First-principles data

compound & symmetry & system & functional & remark & isotropic ²⁹Si hyperfine parameter A_iso [MHz] & A_dip(²⁹Si) (A∥ = A_iso + 2A_dip) [MHz] \\
\hline
diamond cubic elemental silicon & Fd-3m & Fe_i-Au_Si complex, charge -1, spin 2, about Cs symmetry, nucleus: Si with 4 Si at 2.33 to 2.36 Å, 4.74 Å from the atom with the most spin, mean of 2 alike & DD-PBE0 on HSE06 geometries & the ground state is unsure; the isotropic part lacks core polarization & -11.2 & -1.74 \\
4H-carborundum & - & Mo_Si, 4H polytype, charge -1, spin 3/2, on the quasi-cubic site of Si, about Cs symmetry, nucleus: Si with 4 C at 1.85 to 1.92 Å, 3.12 Å from the atom with the most spin & HSE06 & the isotropic part lacks core polarization & -16.1 & -0.74 \\